Calculated properties

hexagonal lanthanum(III) oxide, vacancy–hydrogen defect pair (V_O–H_i), charge -3, spin 1, on the O site with 4 La at a mean 2.39 Å, about C3v symmetry by r²SCAN on HSE06 geometries (remark: not fully relaxed) => sum of H atomic spin populations 0.03 electrons, sum of La atomic spin populations 1.16 electrons, sum of O atomic spin populations 0.81 electrons